Formula & Space group & Case & Theory & Remark & Result \\
\hline
benzene adsorbed on amorphous Al2O3 with 7.2 OH per nm² & - & coverage 0.90 per nm², intact & r²SCAN+rVV10 & one small patch, and a learned potential made the glass; the surface is metastable, as it has a lower form & surface distortion energy 0.03 eV; molecular deformation energy on adsorption 0.00 eV; adsorbate-slab interaction energy, excluding deformation energies -0.71 eV; ΔE$_{c}$,nl on adsorption (nonlocal dispersion term) -0.32 eV \\
elementary step H$_{2}$O(ads) + I(ads) → HI(ads) + OH(ads) on the Si-terminated (10$\bar{1}$2) surface of TaSi$_{2}$ & - & - & rev-vdW-DF2 & this method missed its lab check; the surface itself rearranges & energy barrier measured from the isolated adsorbed reactants 0.84 eV \\
NiCp2 adsorbed on α-cristobalite SiO2(101) with 2.4 OSiMe3 and 2.4 OH per nm² & - & coverage 0.61 per nm², reacted: NiC11H13 (with CH3 from the surface, on Si), 2 Ni-C bonds opened & HSE06-D3//r²SCAN+rVV10 & not checked against measurements; one of several forms of this termination; other products may be lower & adsorption energy of the reacted state relative to the gas-phase molecule (negative if exothermic) -0.26 eV \\
amorphous In-Ga-Zn oxide (In:Ga:Zn = 2:3:1) & - & O atom (neighbours Zn at 1.97 Å (which has 4 O), Zn at 2.05 Å (6 O), In at 2.08 Å (6 O), In at 2.09 Å (5 O)), defect-free, quenched sample 1 & HSE06 ΔSCF on r²SCAN geometries & not checked against measurements; a learned potential made the glass & O 1s core-level shift (CLS) from the mean O binding energy in the pristine film -0.56 eV \\
bare Ru(0001) & - & C atom (in C2H5; bonded to 2 H and C, and to 2 Ru of the surface) of reacted GaEt3 (split into C2H5Ga (on Ru) and 2 × C2H5 (on Ru)), coverage 0.99 per nm² & r²SCAN ΔSCF on r²SCAN+rVV10 geometries & not checked against measurements; other products may be lower & core-level C 1s binding-energy shift (relative to C bonded to 2 H, C and Ga in gaseous GaEt3, after adding the adsorbate-free surface's work function) -0.39 eV; initial-state part of the C 1s shift (relative to C bonded to 2 H, C and Ga in gaseous GaEt3, after adding the adsorbate-free surface's work function) 2.49 eV; final-state (screening) part of the C 1s shift (relative to C bonded to 2 H, C and Ga in gaseous GaEt3, after adding the adsorbate-free surface's work function) -2.88 eV \\
diamond-cubic Ge & No. 227 & interstitial Cr, in the lowest form on its migration path & GGA-PBEsol & the same calculation in r2SCAN missed its lab check & V$_{rel}$ (q = +1, E$_{F}$ = VBM) 11.4 Å³; relaxation volume in charge state +1 with the Fermi level at the conduction band minimum 18.5 Å³ \\
V_Mo substitution paired with a neighbouring S vacancy in unsupported monolayer 2H-MoS$_{2}$ & - & - & rev-vdW-DF2 & such values missed their lab check & (+1/0) donor level above the valence band -0.23 eV; donor ionization energy (+1/0) 1.96 eV; CTL (+1/0) w.r.t. vacuum -6.39 eV; acceptor ionization energy (0/-1) 0.69 eV; (0/-1) acceptor level below the conduction band 1.04 eV; CTL (0/-1) w.r.t. vacuum -5.47 eV \\
SiHN(CH$_{3}$)$_{2}$(ads) → SiN(CH$_{3}$)$_{2}$(ads) + H(ads) on C54-TiSi$_{2}$(131) (Si/Ti termination, a < b < c) & - & - & r²SCAN+rVV10//rev-vdW-DF2 & the same calculation in rev-vdW-DF2 missed its lab check & forward barrier E$_{a}$,fwd, referenced to the adsorbed reactant 0.60 eV \\
amorphous Ta2O5 with 4.7 OH per nm² & - & reaction O-H* + Hf(NEtMe)4 → O-Hf(NEtMe)3* + HNEtMe (Hf(NEtMe)4 = tetrakis(ethylmethylamido)hafnium), 1.27 nm² cell, gas at 10 Pa & transition-state theory on r²SCAN+rVV10 & this method missed its lab check on sticking probabilities; an upper limit; no saddle was found; one patch of a glass that a learned potential made; the slab has a lower form & lg of the reactive collision probability at the surface at 250 °C 0.0 \\
the aqueous cleavage of the Si-Si bond of SiH(SiH3)F-SiH3 (a cluster model of silicon) by OH⁻ & - & 3 further explicit waters, etchant at 1 mol/L, an alternative to the lowest path found, associative path & LC-ωPBE-D3(BJ)/SMD//B3LYP-D4 & this method missed its lab check & ΔG‡(25 °C, largest rise from reactants or any earlier minimum) 44.3 kJ mol⁻¹ \\
clean tungsten (110) surface & - & Mo(CO)6 adsorbed on a full inhibitor layer of trimethoxy(propyl)silane (bound by Si(nPr)(OMe)3 → SiC5H13O2* + CH2O* + ½ H2; 2.0 per nm²), 1.48 nm² cell & rev-vdW-DF2//r²SCAN+rVV10 & not checked against measurements & ΔE$_{ads}$ for the molecularly adsorbed state (negative = stable) -0.56 eV \\
bond scission of adsorbed IrCl(CO)$_{3}$ that gives Ir(CO)$_{3}$* and Cl* on iridium (111) & - & - & r²SCAN+rVV10//rev-vdW-DF2 & this method puts whole depositions too far uphill & reaction energy for separately adsorbed reactants and products -0.14 eV \\
reaction SiCl* + H* → HCl* + Si* on Si-terminated MnP-type RhSi(011) (axes b < a < c) & - & - & r²SCAN+rVV10//rev-vdW-DF2 & the same calculation in rev-vdW-DF2 missed its lab check & energy barrier measured from the isolated adsorbed reactants 1.58 eV \\
first intermediate in the aqueous cleavage of the Ga-O bond of [Ga(OH)3-OSi(OH)3]⁻ (a cluster model of a silicate of Ga) by HF with H3O⁺ & - & 3 further explicit waters, etchant at 1 mol/L, its parts already together, a path on which the metal first binds the new group; at this point: with the bond whole and a new group other than water on the metal & ωB97M-V/SMD//B3LYP-D4 & - & Wiberg bond index of the Ga–O bond to the leaving group 0.60; IAO charge on the central Ga atom 1.38 e; net atomic charge of the leaving O from IAO population analysis -1.02 e; Ga-F Wiberg bond order (new bond) 0.56 \\
3C-SiC (F-43m) with N on 1.56% of the Si sites (7.6×10²⁰ cm⁻³) & - & periodic array of neutral dopants, at the undoped r2SCAN lattice, site symmetry 3m, no spin-orbit coupling & TASK on r²SCAN geometries & not checked against measurements; other states lie between the host-like edges & calculated doping-induced band gap change between the host-like band edges 0.050 eV \\
CoAl & Pm-3m & free-standing 3.02 nm thick (111) film, 37 atomic layers, both faces Al-terminated & r²SCAN on rescaled PBEsol geometries & this method missed its lab check on elements' work functions & work function Φ 4.73 eV \\
one Br atom replacing one Al atom 5.8 Å under the Al-terminated (100) face of RuAl & - & - & rev-vdW-DF2 & this method missed its lab check on pure metals & Br-for-Al substitutional energy with μ(Br) = E(HBr, gas) − ½E(H$_{2}$, gas) and μ(Al) = E(solid Al) per atom 4.32 eV \\
Σ17 (410)[001] symmetric tilt grain boundary in rutile SnO2 & - & - & r²SCAN & a lower structure may exist; may depend on the cell's size & distance of closest approach between O atoms 2.54 Å; shortest O-Sn distance 1.99 Å; distance of closest approach between Sn atoms 3.04 Å \\
amorphous form of InGaZnO$_{4}$ & - & O atom (bonded to 2 Ga and 1 Zn; 3.94 Å from the defect) at an O vacancy holding two H (charge +2; as one H on metal and a hydroxyl; the missing O was bonded to 3 In and 1 Zn; nearest metals In at 1.8 Å, Zn at 2.0 Å, In at 2.4 Å, In at 2.6 Å and Ga at 3.5 Å) & HSE06 on r²SCAN geometries & such values missed their lab check; a learned potential made the glass; includes a lasting rearrangement of the glass & C_Q(¹⁷O) 6.00 MHz \\
gas-phase dissociative electron attachment e⁻ + RuMeF2 → RuF2⁻ + CH3 & - & - & r²SCAN-D4//ωB97X-D3(BJ) & not checked against measurements & thermochemical threshold at 0 K 0.18 eV \\
ligand dissociation over Al-terminated Al$_{3}$Ta(110) (*Ta((CH$_{3}$)$_{3}$CN) → *Ta + *(CH$_{3}$)$_{3}$CN) & - & - & r²SCAN+rVV10//rev-vdW-DF2 & the same calculation in rev-vdW-DF2 missed its lab check; the saddle has no imaginary mode on a rigid slab; a much lower path may exist; an earlier saddle may be higher & forward barrier E$_{a}$,fwd, referenced to the adsorbed reactant 1.48 eV \\
a Si dangling bond (backed by two Ge and one Si) near the interface of HfO2/SiO2 on Si0.75Ge0.25(001) strained to Si & - & 0.6 Å into the Si0.75Ge0.25 from interface 4, the lower (001) face of Si0.75Ge0.25 against SiO2, total charge 0, reaction: Si• + HCl → Si-Cl + H & RPBE & one path at one site in one model; the released atom ends up bonded, not free; not checked against measurements & initial-state energy, E$_{IS}$, with the lone neutral dangling bond and HCl in the gas phase as the energy zero 1.98 eV; energy of the final state with respect to the neutral dangling bond plus free HCl 1.58 eV; ΔE of reaction, isolated reactants to isolated products 2.09 eV \\
amorphous organosilicate dielectric (SiCOH) containing one -CH3 group per silicon atom (simulated as Si$_{22}$C$_{22}$O$_{33}$H$_{66}$) & - & reaction Si-CH3 + HF → Si-F + CH4 of one molecule with one Si-CH3 bond, at one 1.85 Å bond picked for a low transition state, with the attacked Si bonded to 2 O and 2 C, and the leaving C to 3 H and 1 Si at angles of 111°, 111° and 113° to the bond, with the molecule beside it, before it reacts & r²SCAN+rVV10 & the glass is a bond-switching model & d(Si–C) between the attacked and leaving atoms 1.85 Å; distance between the attacked Si and the F of the molecule 3.32 Å; distance d(F–H) between the molecule's F and the H being transferred 0.96 Å; distance between the leaving-group carbon and the transferring hydrogen 3.62 Å \\
BN & No. 216 & boron–nitrogen divacancy, charge -1, spin 1/2, about Cs symmetry & DD-PBE0 on HSE06 geometries & - & total net spin on boron atoms -0.01 electrons; total net spin on nitrogen atoms 1.01 electrons \\
zinc-blende Si$_{0.5}$Ge$_{0.5}$ & No. 216 & Cd on the Si site, an ordered alloy, in its lowest form at each charge & DD-r²SCAN & not checked against measurements & diagonal component of the isotropic elastic dipole tensor, P$_{11}$ = P$_{22}$ = P$_{33}$ (charge state -2, E$_{F}$ at VBM, positive for lattice expansion) 6.3 eV \\
freestanding ZrO$_{2}$ membrane with (001) faces and 6 cation layers, derived from the polar oIII polymorph (Pca2_1) & - & polar axis c, with 1 × (O replaced by N on the positive face and H⁺ added on the negative face) per 27 Å² cell & r²SCAN+rVV10 & not checked against measurements & surface energy (mean of both faces, relative to the crystal and free NH3 and H2O at 0 K) 2.55 J/m^2; energy measured from bulk monoclinic (P21/c) and reservoirs of free NH$_{3}$ and H$_{2}$O at 0 K 741.8 meV per cation; polymorph energy of the bulk from which the slab was cut, measured from the monoclinic (P21/c) bulk 34.8 meV per cation \\
gaseous RuCl4 & - & name: ruthenium tetrachloride & binary-encounter-Bethe (BEB) theory on Hartree-Fock orbitals with an ωB97M-V threshold & not checked against measurements; Hartree-Fock's electronic state may differ from DFT's; a ground state's spin is unsure & total electron impact ionisation cross-section at 10 eV 0.0221 Å²; total electron impact ionisation cross-section at 12 eV 0.489 Å²; total electron impact ionisation cross-section at 15 eV 1.77 Å²; total electron impact ionisation cross-section at 20 eV 5.55 Å²; total electron impact ionisation cross-section at 30 eV 10.8 Å²; total electron impact ionisation cross-section at 50 eV 15.1 Å² \\
bare β-Si3N4(0001) & - & band of the antisymmetric C-H stretch of CH3 bonded to N (mixed with the symmetric C-H stretch of CH3 bonded to C; the lower in wavenumber of 2 such; 2 modes per cell) at the reacting site after the step Hf(NEtMe)4 → Hf(NEtMe)3* + NEtMe*, 1.5 nm² cell & r²SCAN+rVV10 & such values missed their lab check in r2SCAN+rVV10; the product may have lower forms & intensity-weighted harmonic frequency ΣI_iω_i/ΣI_i 3000 cm^-1; 0→1 transition wavenumber (Morse oscillator estimate) 2865 cm^-1; harmonic wavenumber with deuterium substituted for hydrogen 2220 cm^-1 \\
vapor-phase Nb(NH$_{2}$)$_{4}$ splitting into neutral Nb(NH$_{2}$)$_{3}$ and NH$_{2}$ fragments & - & - & B2GP-PLYP-D3(BJ)//ωB97X-D3(BJ) & not checked against measurements & bond dissociation energy (BDE) at 0 K 4.00 eV \\
MoOCl$_{4}$* → MoOCl$_{3}$* + Cl* on Mo(110) already carrying 5.3 × 10¹⁴ O adatoms/cm² & - & 1.12 nm² cell & r²SCAN+rVV10//rev-vdW-DF2 & the same calculation in rev-vdW-DF2 missed its lab check on clean surfaces' barriers; the layer rearranges into a higher form than its reference, and a lower one may exist & saddle-point energy with respect to the gaseous reactant -5.65 eV \\
hydrogen-terminated silicon (111) with one Si-H bond per top-layer atom & - & etch step (*Si)SiI3 + HF(g) + H2O(g) → *SiH + H2O(g) + SiI3F(g) (HF breaking the last Si-Si back bond, with H2O as the proton's relay), 1.15 nm² cell & r²SCAN+rVV10 & the saddle covers only part of the step & Si-F distance at the transition state (a bond that the reaction forms) 1.63 Å; O-H distance at the transition state (a bond that the reaction forms) 1.01 Å; Si-H distance at the transition state (a bond that the reaction forms) 2.23 Å; scissile F–H bond length in the transition structure 2.51 Å; scissile O–H bond length in the transition structure 1.05 Å; TS bond distance of the Si–Si bond cleaved in the reaction 3.25 Å \\
V,N-codoped t-Hf$_{0.5}$Zr$_{0.5}$O$_{2}$ (P42/nmc) with 6.25% V on the cation sublattice and 3.12% N on the anion sublattice & - & stress-free, one quasi-random Hf15Zr15V2O62N2 cell & r²SCAN+rVV10 & the cell is held, and may deform if free & average transverse effective charge Z*$_{T}$ of V 4.87 e; average transverse effective charge Z*$_{T}$ of Hf 5.36 e; average transverse effective charge Z*$_{T}$ of Zr 5.42 e; average transverse effective charge Z*$_{T}$ of O -2.68 e; average transverse effective charge Z*$_{T}$ of N -2.64 e \\